Computed values

r²SCAN+rVV10 run on SrTiO3(100) [Pm-3m]/SrTiN2(001) [P4/nmm] junction, coincidence cell 2 finished: work of separation = 1.06 J/m², shortest distance across = 1.87 Å, interface dipole = 1.60 eV
r²SCAN+rVV10 run on R3m MoS2(0001) on P63mc ZnO(0001)B, fit 2 finished: work of separation = 0.679 J/m², shortest distance across = 2.27 Å
r²SCAN+rVV10 run on CuAl2(101) [I4/mcm]/Sr2Sn(001) [Pnma] junction (remark: this method failed a lab check: work of separation) finished: work of separation = 1.52 J/m²
r²SCAN+rVV10 run on Pt(110) [Fm-3m]/Co2FeAl(100) [Fm-3m] junction, coincidence cell 4 finished: work of separation = 5.00 J/m², shortest distance across = 2.46 Å, contact potential = 1.45 eV
r²SCAN+rVV10 run on Ce(001) on CaF2(111) (fluorite structure) (remark: this method failed a lab check: a work of adhesion's change between two substrates) finished: work of separation = 0.620 J/m², work of adhesion (at most twice the metal's surface energy) = 0.621 J/m², contact angle = 125 degrees
r²SCAN+rVV10 run on Nb2C(100) [Pnma]/YNi2(100) [Fd-3m] junction finished: work of separation = 3.83 J/m², shortest distance across = 2.44 Å, contact potential = 0.706 eV
r²SCAN+rVV10 run on V(110) [Im-3m]/TaIrTe4(001) [Pmn21] junction finished: work of separation = 1.80 J/m², shortest distance across = 2.59 Å, contact potential = 0.313 eV
r²SCAN+rVV10 run on Im-3m Li(110) on C2/m TaSb2(10-1), fit 3 finished: work of separation = 1.75 J/m², shortest distance across = 2.58 Å, contact potential = -1.64 eV
r²SCAN+rVV10 run on NbTe4(100) [P4/mcc]/TaTe4(100) [P4/mcc] junction finished: work of separation = 0.541 J/m², shortest distance across = 2.96 Å, contact potential = -0.0309 eV
r²SCAN+rVV10 run on P63/mmc Mg(10-11) on R-3m RbDyS2(10-14) (remark: this method failed a lab check: work of separation) finished: work of separation = 0.463 J/m²
r²SCAN+rVV10 run on RhSi(110) [P213]/Cu(111) [Fm-3m] junction, coincidence cell 2 finished: work of separation = 2.96 J/m², shortest distance across = 2.22 Å, contact potential = 0.159 eV
r²SCAN+rVV10 run on PtSe2(0001) [P-3m1]/TiAl(101) [P4/mmm] junction finished: work of separation = 1.46 J/m², shortest distance across = 2.47 Å, contact potential = 0.544 eV